{"formula": "As1 In6 N5", "sg": "P31m, no. 157", "xc": "PET-OMat-S (machine-learned potential)", "wavenumber of the lowest-lying optical phonon at the Brillouin zone centre (negative if imaginary) [cm^-1]": 69.60}
{"formula": "Mg6 S3 Se2 Te1", "sg": "P1, no. 1", "xc": "GAM", "formation energy [eV/atom]": -0.85}
{"formula": "Cs2Cd2BrCl5", "sg": "Cm", "xc": "GW (G0W0@HSE06)", "calculated bandgap [eV]": 5.71}
{"formula": "Pb2 Si1", "sg": "P3m1, no. 156", "xc": "MS0", "formation energy [eV/atom]": 0.44}